{"formula": "α-cristobalite SiO₂(101) with a single-silanol density of 4.9 nm⁻²", "case": "band of the O-H stretch of hydrogen-bonded OH bonded to Si (one mode per cell) at the reacting site before the step O-HfCl3* + H2S → O-HfCl2(SH)* + HCl (earlier: HfCl4 binds at O-H and loses Cl as HCl), 1.6 nm² per periodic cell", "xc": "r2SCAN+rVV10", "remark": "not checked against measurements", "IR band intensity per simulation cell (electric field along the surface normal) [km/mol]": 110}
{"formula": "amorphous indium gallium zinc oxide with an atomic ratio of In:Ga:Zn = 2:3:1", "case": "In atom (bonded to 6 O at 2.01 to 2.59 Å), melt-quench model no. 8, without defects", "xc": "r2SCAN with semicore states", "remark": "such values missed their lab check, which had only other elements; a learned potential made the glass", "nuclear quadrupole interaction constant C_Q(¹¹⁵In) [MHz]": -271}
{"formula": "bare Si(100), with buckled dimers (p(2×2))", "case": "Hf atom (bonded to 4 N, and to 2 Si of the surface) of intact adsorbed Hf(NEtMe)4, coverage 0.42 per nm²", "xc": "r2SCAN ΔSCF on r2SCAN+rVV10 geometries", "remark": "not checked against measurements; less sure, as electrons probably drifted into a level that the hole pulls down; less sure for a transition metal in a compound", "Hf 4f7/2 binding energy shift relative to Hf bonded to 4 N in gas-phase Hf(NEtMe)4 [eV]": 1.01, "final-state relaxation contribution to the Hf 4f7/2 XPS shift relative to Hf bonded to 4 N in the gas-phase Hf(NEtMe)4 molecule [eV]": -1.79}
{"formula": "the transition state in the aqueous cleavage of the Sc-O bond of Sc(OH)2(H2O)-OSi(OH)3 (a cluster model of a silicate of Sc) by water", "case": "3 further explicit waters, in pure water, hydrolysis; at this point: Sc-O breaks", "xc": "ωB97M-V/SMD//B3LYP-D4", "Wiberg index of the scissile Sc–O bond to the leaving group": 0.06, "intrinsic atomic orbital partial charge on the central scandium atom [e]": 1.39, "intrinsic atomic orbital (IAO) charge of the departing oxygen [e]": -0.90}
{"formula": "hydroxylated monoclinic HfO₂(1̄11) with 2.3 terminal OH and 2.3 bridging OH per nm²", "case": "one impact of a neutral 50 eV Ar atom, incident along the normal, aimed at a point 0.1 Å from the highest Hf atom, on a line that passes 1.78 Å from O 0.7 Å below the top and 0.10 Å from Hf 1.7 Å below the top, slab at 0 K, at the moment of the greatest force on the projectile", "xc": "r2SCAN", "remark": "not checked against measurements; the pseudopotentials make the closest collision's repulsion too high; one trajectory, not a mean", "E_pot − E_pot(slab at rest, projectile at ∞) [eV]": 40.70}
{"formula": "N2H4 adsorbed on Ru(0001) precovered with 5.9 CH3 per nm²", "case": "1.02 nm² cell", "xc": "r2SCAN+rVV10//rev-vdW-DF2", "remark": "the same calculation in rev-vdW-DF2 missed its lab check on clean surfaces", "energy of adsorption (negative = exothermic) [eV]": -1.40, "coverage-induced change in adsorption energy from the clean surface (positive if weaker) [eV]": 0.51}
{"formula": "amorphous indium gallium zinc oxide with an atomic ratio of In:Ga:Zn = 2:1:3", "case": "Zn atom (with a share of the trapped electrons; neighbours O at 2.02, 2.08 and 2.10 Å; nearest metal Zn at 2.43 Å; 1.63 Å from the defect) at an O vacancy (charge 0; the missing O was bonded to 1 In, 1 Ga and 2 Zn; nearest metals Zn at 1.6 Å, Zn at 1.6 Å, In at 2.0 Å, Ga at 2.3 Å and Zn at 3.3 Å)", "xc": "r2SCAN", "remark": "not checked against measurements; a learned potential made the glass; with the core hole its sign may differ", "Zn 1s XPS binding energy shift (initial-state approximation) referenced to the mean of all Zn sites in the defect-free film [eV]": 0.74, "ΔE_B(Zn 1s, initial state) with respect to the same site in the defect-free cell [eV]": 1.02}
{"formula": "cubic Ir", "sg": "Fm3̄m", "case": "(7 7 1̄) facet, vicinal to (110), no surface reconstruction", "xc": "r2SCAN+rVV10 on rescaled PBEsol geometries", "remark": "not checked against measurements; run without spin, though a magnetic state lies lower", "WF [eV]": 5.07}
{"formula": "cubic C", "sg": "Fd3̄m", "case": "substitutional Os, charge +1, spin 1/2, about D2d symmetry, nucleus: C with 4 C at 1.54 to 1.56 Å, 2.97 Å from the atom with the most spin, mean of 4 alike", "xc": "r2SCAN on HSE06 geometries", "remark": "another electronic state than HSE06's", "net unpaired spin inside the atomic Voronoi polyhedron [electrons]": -0.002}
{"formula": "amorphous In2O3", "case": "In atom (neighbours O at 2.10, 2.19, 2.20 and 2.39 Å; H at 1.75 Å; nearest metal In at 3.41 Å; 1.75 Å from the defect) at an O vacancy with one H 2.8 Å away (charge -1; as H on metal; the missing O was bonded to 4 In; the metals nearest to the vacant site are In at 1.8 Å, In at 2.1 Å, In at 2.1 Å, In at 2.6 Å and In at 3.7 Å)", "xc": "LAK ΔSCF on r2SCAN geometries", "remark": "not checked against measurements; a learned potential made the glass; it may ionize in a larger cell; metals trap two of the electrons, and in HSE06 such forms are almost never as stable as charge +1; without the cell's charged background, about 0.2 eV higher per unit of positive charge", "core-electron binding energy shift ΔCEBE of In 3d from the In mean in the defect-free film [eV]": -0.07}
{"formula": "monoclinic Ga₂O₃", "case": "Li-Li pair (Li(Ga)–Li(Ga)), charge -1, spin 1/2, on the Ga site with 4 O at a mean 1.84 Å and the Ga site with 4 O at a mean 1.84 Å, about C2 symmetry, nucleus: Li with 4 O at 1.87 to 2.10 Å, part of the defect, 1.91 Å from the atom with the most spin, mean of 2 alike", "xc": "r2SCAN on HSE06 geometries", "remark": "the sign means little, as η is near 1", "quadrupole coupling constant χ(⁷Li) [MHz]": -0.25}
{"formula": "Ti-doped t-Hf₀.₇₅Zr₀.₂₅O₂ (P42/nmc, 3.12% Ti on cation sites)", "case": "0 GPa, Hf₂₃Zr₈TiO₆₄ quasirandom supercell, single configuration", "xc": "r2SCAN+rVV10", "effective number of nearest neighbors of Ti": 4.1, "mean bond distance of Ti to its bonded neighbours [Å]": 1.880, "effective number of nearest neighbors of Hf": 6.6, "mean bond distance of Hf to its bonded neighbours [Å]": 2.136, "effective number of nearest neighbors of Zr": 6.7, "mean bond distance of Zr to its bonded neighbours [Å]": 2.153}